## ordered Sn0.125Si0.875 [Cmm2]
DFT-PBEsol results
bulk modulus: 77 GPa